Formula & Space group & Case & Method & Remark & Result \\
\hline
Ru3OsSi4 & Im-3m & (211) surface & DFT-r2SCAN & - & γ$_{surf}$ 2.07 J/m2 \\
monoclinic GaCdAgTe$_3$ & Cm & - & r²SCAN+rVV10 & - & volume 31.7 Å3/atom \\
Sr3Ti3O8 & Pmma & - & DFT-r2SCAN & - & volumetric mass density 4.96 g/cm³; formation energy ΔE$_{cp}$ relative to the most competing phases 15 meV atom⁻¹; cohesive energy of the solid 6.31 eV atom⁻¹; electronic DOS g(E$_F$) 0.23 per eV per atom \\
tetragonal Be$_4$ZnTe$_5$ & I$\bar{4}$ & - & G0W0 with spin-orbit coupling & - & theoretical bandgap energy 2.96 eV \\
tetragonal SiAs$_4$S$_4$ & I$\bar{4}$ & - & DD-r²SCANH with spin-orbit coupling & - & theoretical bandgap energy 2.16 eV \\
rhombohedral Rb$_2$HTeI & R3m & - & r²SCAN+rVV10 & - & volumetric mass density 3.55 g/cm³; formation energy ΔE$_{cp}$ relative to the most competing phases 44 meV atom⁻¹; cohesive energy of the solid 2.65 eV atom⁻¹ \\
beta-selenium(IV) oxide & - & (100) surface plane & r²SCAN+rVV10 & may be polar & γ$_{surf}$ 1.48 J/m2 \\
monoclinic TaSn$_2$Pb$_4$AsO$_{13}$ & C2 & - & r²SCANh & - & volume 13.6 Å3/atom \\
monoclinic aluminium antimonate & P2/c & - & DFT-r2SCAN & - & theoretical Kane energy at the minimum direct band gap 1.35 eV \\
monoclinic Sc$_2$LaBaTlSe$_2$S$_4$ & Cc & - & DFT-HSE06 & - & theoretical minimum direct energy gap 2.43 eV \\
tetragonal GaBeBO$_4$ & I$\bar{4}$ & - & Boltzmann equation in r²SCAN & - & proportion of κ$_L$ due to wave-like phonon tunnelling at room temperature (Boltzmann equation, r2SCAN) 0.23 %; ratio of maximum to minimum directional lattice thermal conductivity at room temperature from the Boltzmann transport equation with the r2SCAN functional 1.03; lowest principal lattice thermal conductivity at room temperature from the phonon Boltzmann equation with r2SCAN force constants 46.01 W/(m·K); mean ratio of phonon line width to phonon frequency at room temperature (DFT-BTE, r2SCAN) 0.54 %; directionally averaged lattice thermal conductivity κ$_L$ at room temperature from the r2SCAN phonon BTE 46.95 W/(m·K) \\
hexagonal Y$_3$O$_2$Cl & P6$_3$/mmc & - & r²SCAN, from the Fermi surface & - & directionally averaged Drude plasma energy 1.60 eV \\